DFT results

* tetragonal Sc4CoRu in #97: r2SCAN meta-GGA (remark: metallic, and in good metals electrons carry most of the heat) bulk over shear modulus 3.85, longitudinal sound speed 4.93 km/s, transverse sound speed 2.16 km/s, mean sound speed 2.44 km/s, Debye temperature 272 K, minimum lattice thermal conductivity 0.72 W/(m K)
* orthorhombic Sr2SiN2 in #64: r2SCAN meta-GGA (remark: metallic, and in good metals electrons carry most of the heat) bulk over shear modulus 2.31, longitudinal sound speed 5.12 km/s, transverse sound speed 2.68 km/s, mean sound speed 3.00 km/s, Debye temperature 340 K, minimum lattice thermal conductivity 0.84 W/(m K)
* Y4PdAl3 in P4/mmm: r2SCAN meta-GGA (remark: metallic, and in good metals electrons carry most of the heat) bulk over shear modulus 2.04, longitudinal sound speed 4.92 km/s, transverse sound speed 2.68 km/s, mean sound speed 2.99 km/s, Debye temperature 313 K, minimum lattice thermal conductivity 0.71 W/(m K)
* monoclinic Zr4GeSb7 in #6: r2SCAN meta-GGA (remark: metallic, and in good metals electrons carry most of the heat) bulk over shear modulus 1.54, longitudinal sound speed 4.79 km/s, transverse sound speed 2.82 km/s, mean sound speed 3.13 km/s, Debye temperature 325 K, minimum lattice thermal conductivity 0.71 W/(m K)
* tetragonal rubidium tetraperoxotantalate (Rb3Ta(O2)4) in #121: r2SCAN meta-GGA bulk over shear modulus 2.17, longitudinal sound speed 3.44 km/s, transverse sound speed 1.84 km/s, mean sound speed 2.05 km/s, Debye temperature 239 K, minimum lattice thermal conductivity 0.61 W/(m K)
* tetragonal Mg4Ag3Al in #123: r2SCAN meta-GGA (remark: metallic, and in good metals electrons carry most of the heat) bulk over shear modulus 2.60, longitudinal sound speed 4.44 km/s, transverse sound speed 2.24 km/s, mean sound speed 2.51 km/s, Debye temperature 284 K, minimum lattice thermal conductivity 0.72 W/(m K)
* triclinic LaSe2F in #2: r2SCAN meta-GGA bulk over shear modulus 2.22, longitudinal sound speed 3.72 km/s, transverse sound speed 1.97 km/s, mean sound speed 2.21 km/s, Debye temperature 228 K, minimum lattice thermal conductivity 0.51 W/(m K)
* trigonal PtAuBi2 in #164: r²SCAN+rVV10 (remark: metallic, and in good metals electrons carry most of the heat) bulk over shear modulus 4.58, longitudinal sound speed 3.04 km/s, transverse sound speed 1.25 km/s, mean sound speed 1.41 km/s, Debye temperature 146 K, minimum lattice thermal conductivity 0.37 W/(m K)
* Hf3Ti2Sn3 in P63/mcm: r2SCAN meta-GGA (remark: metallic, and in good metals electrons carry most of the heat) bulk over shear modulus 2.11, longitudinal sound speed 4.49 km/s, transverse sound speed 2.42 km/s, mean sound speed 2.70 km/s, Debye temperature 294 K, minimum lattice thermal conductivity 0.70 W/(m K)
* trigonal Cs3As2Cl9 in #164: r²SCAN+rVV10 bulk over shear modulus 1.64, longitudinal sound speed 3.00 km/s, transverse sound speed 1.74 km/s, mean sound speed 1.93 km/s, Debye temperature 186 K, minimum lattice thermal conductivity 0.38 W/(m K)
* tetragonal YSc9Zr2 in #123: r2SCAN meta-GGA (remark: metallic, and in good metals electrons carry most of the heat) bulk over shear modulus 1.78, longitudinal sound speed 5.18 km/s, transverse sound speed 2.94 km/s, mean sound speed 3.26 km/s, Debye temperature 331 K, minimum lattice thermal conductivity 0.71 W/(m K)
* cubic LaAlF6 in #225: r2SCAN meta-GGA bulk over shear modulus 2.67, longitudinal sound speed 6.31 km/s, transverse sound speed 3.15 km/s, mean sound speed 3.54 km/s, Debye temperature 404 K, minimum lattice thermal conductivity 1.0 W/(m K)
* ZrGeTe3Se in Cmc21: r²SCAN+rVV10 bulk over shear modulus 1.51, longitudinal sound speed 2.91 km/s, transverse sound speed 1.73 km/s, mean sound speed 1.91 km/s, Debye temperature 185 K, minimum lattice thermal conductivity 0.37 W/(m K)
* trigonal Ba2Sr7 in #162: r2SCAN meta-GGA (remark: metallic, and in good metals electrons carry most of the heat) bulk over shear modulus 1.75, longitudinal sound speed 2.60 km/s, transverse sound speed 1.48 km/s, mean sound speed 1.65 km/s, Debye temperature 126 K, minimum lattice thermal conductivity 0.20 W/(m K)
* tetragonal MnAgGa2 in #123: r2SCAN meta-GGA (remark: metallic, and in good metals electrons carry most of the heat) bulk over shear modulus 2.50, longitudinal sound speed 4.07 km/s, transverse sound speed 2.08 km/s, mean sound speed 2.33 km/s, Debye temperature 278 K, minimum lattice thermal conductivity 0.74 W/(m K)
* Ti2TlC MAX phase: r2SCAN meta-GGA (remark: metallic, and in good metals electrons carry most of the heat) bulk over shear modulus 1.40, longitudinal sound speed 5.58 km/s, transverse sound speed 3.37 km/s, mean sound speed 3.73 km/s, Debye temperature 447 K, minimum lattice thermal conductivity 1.1 W/(m K)
* triclinic V2Te3 in #2: r2SCAN meta-GGA (remark: metallic, and in good metals electrons carry most of the heat) bulk over shear modulus 1.59, longitudinal sound speed 3.80 km/s, transverse sound speed 2.23 km/s, mean sound speed 2.47 km/s, Debye temperature 250 K, minimum lattice thermal conductivity 0.53 W/(m K)
* orthorhombic Mg3Rh3In2 in #47: r2SCAN meta-GGA (remark: metallic, and in good metals electrons carry most of the heat) bulk over shear modulus 2.18, longitudinal sound speed 4.85 km/s, transverse sound speed 2.59 km/s, mean sound speed 2.89 km/s, Debye temperature 337 K, minimum lattice thermal conductivity 0.85 W/(m K)
* monoclinic Hf2S3 in #9: r2SCAN meta-GGA (remark: metallic, and in good metals electrons carry most of the heat) bulk over shear modulus 1.60, longitudinal sound speed 4.66 km/s, transverse sound speed 2.72 km/s, mean sound speed 3.02 km/s, Debye temperature 332 K, minimum lattice thermal conductivity 0.76 W/(m K)
* tetragonal CuAl2AsSe2 in #119: r2SCAN meta-GGA bulk over shear modulus 2.11, longitudinal sound speed 5.21 km/s, transverse sound speed 2.81 km/s, mean sound speed 3.13 km/s, Debye temperature 333 K, minimum lattice thermal conductivity 0.77 W/(m K)
* Ba3Al2Si4 in C2/m: r2SCAN meta-GGA (remark: metallic, and in good metals electrons carry most of the heat) bulk over shear modulus 1.31, longitudinal sound speed 5.24 km/s, transverse sound speed 3.22 km/s, mean sound speed 3.56 km/s, Debye temperature 354 K, minimum lattice thermal conductivity 0.73 W/(m K)
* cubic KCaRhH6 in #216: r2SCAN meta-GGA bulk over shear modulus 1.79, longitudinal sound speed 4.81 km/s, transverse sound speed 2.72 km/s, mean sound speed 3.02 km/s, Debye temperature 396 K, minimum lattice thermal conductivity 1.1 W/(m K)
* orthorhombic CaLaPd2 in #38: r2SCAN meta-GGA (remark: metallic, and in good metals electrons carry most of the heat) bulk over shear modulus 2.67, longitudinal sound speed 3.72 km/s, transverse sound speed 1.86 km/s, mean sound speed 2.08 km/s, Debye temperature 214 K, minimum lattice thermal conductivity 0.49 W/(m K)
* DyAgPb in P63mc: r2SCAN meta-GGA (remark: metallic, and in good metals electrons carry most of the heat) bulk over shear modulus 1.87, longitudinal sound speed 3.39 km/s, transverse sound speed 1.89 km/s, mean sound speed 2.11 km/s, Debye temperature 216 K, minimum lattice thermal conductivity 0.47 W/(m K)